According to r2SCAN ΔSCF on r2SCAN+rVV10 geometries, a Ta atom (bonded to 4 N, and to O of the surface) of intact adsorbed Ta(NtBu)(NEt2)3 on amorphous Al2O3 with 7.2 OH per nm² (coverage 0.45 per nm²) (remark: its lab check passed, but had no case like this; one small patch, and a learned potential made the glass; the surface is metastable, as it has a lower form; its calibration, in a metal, may not carry over; at best metastable, as a reacted form is lower; less sure for a transition metal in a compound) has a Ta 4f7/2 binding energy (referenced to the vacuum level of the adsorbate-free surface, calibrated to one measured line) of 28.76 eV.

According to PBE0-D3(BJ)/SMD//B3LYP-D4, the Ti-N bond-breaking reaction in wet etching of an oxidized titanium nitride surface (modeled as the cluster TiF3-NH2) by aqueous HF2⁻ (3 further explicit waters, etchant at 1 mol/L, a path on which the metal first binds the new group) (remark: this method missed its lab check; another path, with a much lower barrier, may be taken instead; the metal has fewer neighbors than in many solids, so may react far more easily than its film; the metal may hold too few waters; ωB97M-V's barriers on metals are below measured ones) has a ΔG‡ at 25 °C (maximum rise in G from the reactants or any prior minimum) of 45.8 kJ mol⁻¹ and a log10 of the per-bond transition state theory rate in s⁻¹ at 25 °C in 1 M etchant of 4.8.

According to DFT-r2SCAN, a Ga atom (bonded to 4 O; 3.99 Å from the defect) at an O vacancy holding two H (charge +2; as one H on metal and a hydroxyl; the missing O was bonded to 2 Ga and 1 Zn; nearest metals Ga at 1.9 Å, Ga at 1.9 Å, Ga at 2.9 Å, Zn at 3.0 Å and Zn at 3.3 Å) in a-Ga-Zn-O (cation ratio Ga:Zn = 1:2) (remark: not checked against measurements; a learned potential made the glass; without the cell's charged background, about 0.2 eV higher per unit of positive charge; with the core hole its sign may differ) has an initial-state chemical shift of the Ga 1s binding energy from its mean in the defect-free film of 0.01 eV and an initial-state Ga 1s core-level binding energy shift relative to the same atom in the defect-free structure of 0.23 eV.

At the r2SCAN with a full core hole level, an O atom (of a hydroxyl; neighbours Ga at 1.89 Å (which has 4 O), Ga at 1.92 Å (4 O); H at 0.972 Å; 0.97 Å from the defect) at interstitial H (charge +1; as a hydroxyl; nearest metals Ga at 2.4 Å, Ga at 2.5 Å, Ga at 2.9 Å, Ga at 3.1 Å and Zn at 3.3 Å) in a-Ga-Zn-O (cation ratio Ga:Zn = 5:1) (1 eV broadening, energy scale calibrated to ZnO's measured peak) (remark: not checked against measurements; a learned potential made the glass) shows an O K-edge XAS peak cross-section (1st of 3 peaks) of 1.32 Mb, a σ_peak (O K-edge, 2nd of 3 peaks) of 1.75 Mb and an absolute height of the 3rd of 3 oxygen K-edge absorption peaks of 0.53 Mb.